Q: What does HSE06 ΔSCF on r2SCAN+rVV10 geometries give for a surface Zr atom (bonded to 6 O, and to F of the adsorbate; 1.3 Å below the adsorbate-free surface's top heavy atom; one of 2 alike) beside reacted SiF4 (split into F3Si (on O and Zr) and F (on Zr)) on bare, unpassivated (1̄11) surface of the monoclinic polymorph of ZrO₂ (coverage 0.75 per nm²) (remark: its lab check passed, but had no case like this; its calibration, in a metal, may not carry over; other products may be lower; less sure for a transition metal in a compound)?
A: The BE(Zr 3d5/2) relative to E_vac of the surface prior to adsorption (single-line experimental calibration) is 186.90 eV.